Simulation summary

We ran r2SCAN on YSc(BO3)2 [R-3] (species: H2O) and found that its energy release (−ΔE) on reactive uptake of H₂O is 0.64 eV per molecule and its H₂O mass uptake (step 1) is 0.00 %.
When Cu₂₀Zn₃Be₇O₄₀ [I4̄m2, no. 119] (species: H2O) is calculated with r2SCAN, the energy release (−ΔE) on reactive uptake of H₂O is 0.68 eV per molecule and the H₂O mass uptake (step 1) is 5.8 %.